First-principles data

Within r2SCAN+rVV10, HfO2 + 3.12 at.% Ca (cation basis), orthorhombic Pbca, antipolar, with 1.56% of O sites empty to balance the dopant charge (polar-phase (001) in-plane lattice, ε∥ = +2%, this phase in its lowest-energy epitaxial orientation, single quasirandom Hf31CaO63 supercell) (remark: not checked against measurements) is found to have a relative energy with respect to the ferroelectric Pca2_1 film of -30.3 meV per formula unit.

the reaction dmap* → CH3N(CH3)CH2C(CH3)O* + H* on Al/Ni-terminated NiAl(110) (dmap: 1-dimethylamino-2-propoxide) was studied in r2SCAN+rVV10//rev-vdW-DF2 (remark: not checked against measurements), where its reaction energy at infinite separation of the adsorbed species equals 0.49 eV.

Within transition-state theory on optB88-vdW//r2SCAN+rVV10, the reaction Hf(OtBu)4 → Hf(OtBu)3* + OtBu* (Hf(OtBu)4 = tetrakis(tert-butoxo)hafnium) on amorphous MoO3, OH coverage 4.1 nm⁻² (native MoOx model) (cell footprint 1.46 nm², gas pressure set to 10 Pa) (remark: r2SCAN+rVV10 missed its lab check on sticking probabilities; crowded by its periodic images; from a constrained structure, not a true saddle; one patch of a glass that a learned potential made; the product can fall back, so it assumes a further step that takes 1 s; with estimated vibrations) is found to have a log10 of the net rate per site in s⁻¹ at 150 °C, for this reaction in the absence of competing ones of 4.1, a log10 of the net rate per site in s⁻¹ at 250 °C, for this reaction in the absence of competing ones of 2.8, a log10 of the net rate per site in s⁻¹ at 350 °C, for this reaction in the absence of competing ones of -0.5 and a log10 of the net rate per site in s⁻¹ at 450 °C, for this reaction in the absence of competing ones of -2.8.

An O atom (neighbours Zn at 1.99 Å (which has 4 O), Zn at 2.08 Å (5 O), In at 2.17 Å (5 O), Zn at 2.22 Å (4 O); H at 1.99 Å; 1.99 Å from the defect) with the most spin in its sphere at interstitial H (charge 0; as H on metal; nearest metals In at 1.9 Å, Ga at 2.0 Å, Zn at 2.4 Å, In at 3.5 Å and Zn at 3.6 Å) in amorphous phase of In-Ga-Zn-O with 3:1:1 cation stoichiometry was studied in r2SCAN (remark: a learned potential made the glass; the structure isn't a minimum in HSE06; this form is never the stable one in HSE06), where its integrated s spin density within the atom's PAW sphere equals 0.008 electrons and its p-orbital spin population in the atom's PAW sphere equals 0.307 electrons.

Ti on B's site in cubic BAs (F-43m) (neutral, 1 unpaired electron, Ti relaxed off the site, like an interstitial beside a vacancy, 1e20 defects/cm³) was studied in PBEsol (partly with r2SCAN force constants) + T-matrix and Boltzmann transport (remark: the same calculation in r2SCAN missed its lab check; leaves out scattering by the defect's spin or reorientation; rough, as its electronic state depends on the k-points; sensitive to a small gap between the defect's levels), where its ⟨τph-def⁻¹⟩ at 1.5 THz equals 5.3 ns⁻¹, its ⟨τph-def⁻¹⟩ at 2 THz equals 69 ns⁻¹, its ⟨τph-def⁻¹⟩ at 3 THz equals 150 ns⁻¹, its ⟨τph-def⁻¹⟩ at 4 THz equals 130 ns⁻¹, its ⟨τph-def⁻¹⟩ at 6 THz equals 150 ns⁻¹ and its ⟨τph-def⁻¹⟩ at 8 THz equals 98 ns⁻¹.

Within HSE06 band edges on the r2SCAN+rVV10 line-up, a shorted capacitor of polar (Pca21) ZrO2 (001) between Mo(110) electrodes (8 cation planes thick, bcc Mo strained to fit the film, abrupt single-domain model, polarization counted from cubic fluorite) (remark: this method missed its lab check) is found to have an electron barrier height for polarization directed away from the interface of 1.89 eV, a conduction-band offset from the electrode Fermi level (P toward the interface) of 1.69 eV, a hole Schottky barrier height with polarization pointing away from the interface of 3.66 eV and a hole barrier height for polarization directed toward the interface of 3.86 eV.

the gas-phase reaction BiH3 + NH3 → BiH2(NH2) + H2 was studied in PBE0-D3(BJ) (remark: not checked against measurements), where its ΔrH(298 K) equals 49.3 kJ/mol and its ΔrS(298 K, 1 bar) equals -8 J/(mol K).

Within rev-vdW-DF2, CCNH adsorbed on Ni/Si-terminated NiSi(111) is found to have a shortest C–Si bond length between adsorbate and surface of 1.87 Å, a shortest C–Ni bond length between adsorbate and surface of 2.08 Å, a shortest N–Si bond length between adsorbate and surface of 1.83 Å, a shortest N–Ni bond length between adsorbate and surface of 2.08 Å, a C–C bond length in the adsorbate of 1.41 Å and a C–N bond length in the adsorbate of 1.47 Å.

the reaction MoCp(CO)2(NO)* → Mo(CO)2(NO)* + (Cp)* on Mo(111) was studied in rev-vdW-DF2 (remark: it probably has a faster way to split), where its length of the breaking Mo-C bond in the transition state equals 3.21 Å, its imaginary frequency of the transition state (magnitude, rigid slab) equals 63 cm⁻¹, its Bader charge on the adsorbate in the transition state (net) equals -2.89 e and its ZPE difference between transition state and initial state equals -0.10 eV.

An O atom (bonded to C, and to Hf of the surface; O-C 1.17 Å, O-surface Hf 2.48 Å; one of 2 alike) of intact adsorbed Mo(CO)6 on clean m-HfO2(-111) (areal coverage of 0.76 per square nanometer) was studied in r2SCAN ΔSCF on r2SCAN+rVV10 geometries (remark: its lab check passed, but had no case like this), where its O 1s BE (vs. E_vac of the adsorbate-free surface, one-point calibration to experiment) equals 538.08 eV, its ΔEB(O 1s) relative to the substrate line equals 2.60 eV, its O 1s core-level shift excluding final-state screening, relative to the same line of the substrate equals 2.14 eV and its screening component of the substrate-referenced oxygen 1s binding-energy shift equals 0.46 eV.

Within LDA, polar orthorhombic (Pca21) ZrO2 with Ca on 3.12% of the cation sites and compensating vacancies on 1.56% of the O sites (clamped to the polar phase's (001) plane at +2% biaxial strain, in its own lowest orientation, one quasi-random Zr31CaO63 cell) (remark: not checked against measurements) is found to have a short lattice constant of the pseudocubic cell of 4.953 Å, a length of the middle pseudocubic axis of 5.120 Å and a longest cell edge in the pseudocubic setting of 5.318 Å.

The band of the Al-O stretch of OH2 bonded to Al (mixed with the motion of the slab's own bonds; 2 modes per cell) on AlN(0001) covered by 3/4 ML OH + 1/4 ML H2O at Al atop sites (simulation cell of 1.0 nm²) was studied in r2SCAN+rVV10 (remark: the slab has an unscreened polarization field; noisy force constants), where its harmonic frequency ω of the band's lowest-frequency mode equals 599 cm⁻¹ and its ω_harm (highest mode of the band) equals 608 cm⁻¹.

Within r2SCAN, an In atom (bonded to 5 O; to 6 O without the defect; 2.55 Å from the defect) at an O vacancy holding one H (charge -1; as H on metal; the missing O was bonded to 2 In, 1 Ga and 1 Zn; nearest metals Zn at 1.8 Å, Ga at 1.9 Å, In at 2.0 Å, In at 2.6 Å and In at 3.8 Å) in amorphous InGaZnO4 of low density (5.24 g/cm³) (remark: not checked against measurements; a learned potential made the glass; it may ionize in a larger cell; metals trap two of the electrons, and in HSE06 such forms are almost never as stable as charge +1; without the cell's charged background, about 0.2 eV higher per unit of positive charge; with the core hole its sign may differ) is found to have an initial-state indium 1s core-electron binding energy minus its mean value in the film without defects of 0.43 eV and an initial-state ΔBE(In 1s) vs. the same atom without the defect of 0.01 eV.

wurtzite AlN with La on 8.33% of the cation sites ((0001) film at +1% biaxial strain, one quasi-random Al44La4N48 cell) was studied in PBEsol (remark: the same calculation in r2SCAN+rVV10 missed its lab check), where its in-plane optical dielectric constant (perpendicular to c) equals 5.12 and its ε∞,∥ equals 5.28.

the solution-phase reaction HF + Y(OH)2(OHf(OH)3)(H2O) → HfF(OH)3 + Y(OH)3(H2O) (H2O solvent) (1 molar in pure water, molecules treated as undissociated, explicit solvent omitted) was studied in ωB97M-V/C-PCM//B3LYP-D4 (remark: checked against only a few measurements), where its change in Gibbs energy on reaction at 25 °C equals -32.1 kJ/mol.

An In atom (neighbours O at 2.18, 2.21, 2.24 and 2.36 Å; H at 2.04 Å; nearest metal Zn at 2.98 Å; 2.04 Å from the defect) with the most spin in its sphere at an O vacancy holding one H (charge 0; as H on metal; the missing O was bonded to 1 In and 2 Zn; nearest metals Zn at 1.8 Å, Zn at 2.0 Å, In at 2.1 Å, In at 3.2 Å and Zn at 3.3 Å) in a-InZnO (In:Zn = 1:2) was studied in r2SCAN (remark: a learned potential made the glass; it may ionize in a larger cell; this form is never the stable one in HSE06), where its integrated s spin density within the atom's PAW sphere equals 0.074 electrons, its p-orbital spin population in the atom's PAW sphere equals 0.038 electrons and its d-orbital spin population in the atom's PAW sphere equals 0.007 electrons.

HfO2 (polar orthorhombic Pca2₁) doped with Sr on 3.12% of the cation sublattice and charge-balanced by vacancies on 1.56% of O sites (unstressed, disorder represented by a single Hf31SrO63 quasirandom cell) was studied in r2SCAN+rVV10, where its εr^S (static, mean) equals 21.0, its κ along the long axis a (static, fixed strain) equals 18.9, its static dielectric tensor component ε22 at constant strain equals 22.2 and its εc at fixed strain (static, polar axis) equals 22.0.

An In atom (bonded to 6 O; 3.71 Å from the defect) at an O vacancy holding one H (charge +1; as H on metal; the missing O was bonded to 3 In and 1 Zn; nearest metals In at 2.0 Å, In at 2.2 Å, Zn at 2.2 Å, In at 2.7 Å and In at 3.5 Å) in amorphous phase of In-Ga-Zn-O with 5:1:3 cation stoichiometry was studied in r2SCAN (remark: such values missed their lab check, which had only other elements; a learned potential made the glass), where its ¹¹⁵In quadrupolar coupling constant C_Q equals 150 MHz and its ηQ equals 0.35.

Within r2SCAN, an O atom (neighbours Zn at 1.93 Å (which has 4 O), In at 2.14 Å (6 O), In at 2.15 Å (5 O); 5.01 Å from the defect) at an O vacancy holding two H (charge +1; as two H on metals; the missing O was bonded to 4 Zn; nearest metals Zn at 1.8 Å, Zn at 2.1 Å, Zn at 2.5 Å, Zn at 2.8 Å and Ga at 3.4 Å) in amorphous phase of In-Ga-Zn-O with 1:3:6 cation stoichiometry (remark: a learned potential made the glass; the structure isn't a minimum in HSE06; this form is never the stable one in HSE06) is found to have a ¹⁷O Fermi contact term of -19.1 MHz, an oxygen-17 principal hyperfine parameter A of smallest magnitude of 6.6 MHz, a ¹⁷O hyperfine principal value (intermediate in magnitude) of 7.0 MHz and a ¹⁷O HFC tensor principal value of greatest magnitude of -71.0 MHz.

one adsorbed P atom on an Cu(100) substrate was studied in RPBE (remark: not checked against measurements), where its adatom adsorption energy, E_ads = E(slab+atom) − E(slab) − E(atom) equals -4.046 eV.

Within HSE06 on r2SCAN+rVV10 geometries, anatase TiO2 with 3 Sc for Ti and 1 interstitial Sc in 12 formula units (lowest arrangement found, stress-free) (remark: the same calculation in r2SCAN+rVV10 missed its lab check; the rutile cell can't hold a distortion that may lower it; these methods wrongly put other TiO2 phases below rutile) is found to have a total-energy difference (this phase minus rutile) of -120.0 meV per formula unit.

Within PBEsol, rock salt GaN with Y on 50% of the cation sites (stress-free, one quasi-random Ga24Y24N48 cell) (remark: not checked against measurements) is found to have a cell length a of 4.662 Å.

Hf5Rh2In4 (No. 55) (geometry optimized at the r²SCAN level, axis convention c < a < b) was studied in r2SCAN, where its ballistic conductance per unit area across the (111) plane equals 0.332 ×10¹⁵ S/m².

SiH/Ir(111) (A = 1.03 nm²) was studied in rev-vdW-DF2, where its work function at a coverage of 7.8 per nm² equals 4.08 eV, its mean Bader charge per adsorbate at 7.8 per nm² equals 1.11 e, its work function at a coverage of 9.7 per nm² equals 3.84 eV, its mean Bader charge per adsorbate at 9.7 per nm² equals 1.08 e, its work function at a coverage of 10.7 per nm² equals 3.76 eV and its mean Bader charge per adsorbate at 10.7 per nm² equals 1.03 e.